Simulation summary

## Mg<sub>2</sub>CdHgTe<sub>4</sub> (No. 82)
SevenNet-0 (machine-learned potential) results
bulk modulus: 36 GPa

## Pb<sub>5</sub>S<sub>4</sub>Se (No. 139)
PET-OMAD-S (machine-learned potential) results
bulk modulus: 53 GPa

## CaSr3S4 (P4/mmm)
PBEsol results
bulk modulus: 55 GPa

## CaSc2Rh3 (P4/mmm)
HSE12s results
bulk modulus: 114 GPa

## La2ZnSi (Fm-3m)
MACE-MPA-0 (machine-learned potential) results
bulk modulus: 53 GPa

## Nb<sub>2</sub>MoNi (No. 123)
PBEsol results
bulk modulus: 216 GPa

## Sn2Hg4Se5Te (P3m1)
PET-OMAD-S (machine-learned potential) results
bulk modulus: 30 GPa

## GaAl<sub>4</sub>PAs<sub>4</sub> (No. 44)
PET-MAD-S 1.6 (machine-learned potential) results
bulk modulus: 69 GPa